formula & symmetry & case & functional & remark & result \\
\hline
Ba₂SeTe & Pmmn, #59 & (010) slab, film thickness 16.9 Å & SCAN+rVV10 & - & electron affinity 2.44 eV \\
NiWO₄ & P2/c, #13 & Bi_Ni center, 1-in-4 replacement & r2SCAN+rVV10 & not the ground state & net spin moment of the cell 5 μB; largest spin moment on one atom 1.607 μB \\
YPdAs2 & C2/m & neutral Y-on-Pd antisite, 32-atom cell & HSE06 & doubtful: the cells may differ in a second way, such as a distortion that only some of them made, so their differences needn't come from the stated change & density of states within about 0.4 eV of the Fermi level 0.420 states/eV per atom \\
NiO & Fm3̄m, #225 & Br_O center, 1-in-16 replacement & PBEsol & not the ground state; doubtful: the moment doesn't fit the electron count, so bands are partly filled on this k-mesh & density of states within about 0.4 eV of the Fermi level 0.598 states/eV per atom; spin polarisation near the Fermi level -18.61 %; net spin moment of the cell 7.875 μB; largest spin moment on one atom 1.327 μB \\
Mn₂Ga₅ & P4/mbm, #127 & (100) slab, film thickness 13.0 Å & PBEsol+DMFT & - & largest lasting moment of a d shell in the paramagnet 3.336 μB; largest instantaneous moment of a d shell 3.521 μB \\
ZrTaN3 & Pnma & Ge substituting for Ta, 1 in 8 & r2SCAN+D3(BJ)-ATM & doubtful: it includes the strain energy of another functional's geometry & substitution energy 5.48 eV \\
Al4SbP3 & P-43m & - & PET-MAD-S 1.6 (machine-learned potential) & - & transverse speed of sound in a polycrystal 3.707 km/s; elastic Debye temperature 433.5 K \\
TaIrSi & Pnma, #62 & W_Ta center, 1-in-8 replacement & TM & doubtful: it includes the strain energy of another functional's geometry & substitution energy 1.38 eV \\
La3LuAl4O12 & Im-3m & - & MS1 & - & electron effective mass 0.52 electron masses \\
Mo₃N₂ & R3̄c, #167 & (101̄1) slab, film thickness 8.3 Å & HSE06 & - & density of states within about 0.2 eV of the Fermi level 0.488 states/eV per atom \\
NbWS₃Te & Pmm2, #25 & - & revTPSS & doubtful: it includes the strain energy of another functional's geometry & formation energy -0.74 eV per atom \\
Mg₄PtSi₂ & R3̄m, #166 & (112̄0) slab, film thickness 6.6 Å & r²SCAN & - & mean distance to the nearest neighbour 2.531 Å; distance between the film's outermost nuclei 4.562 Å; shortest distance between two atoms 2.358 Å \\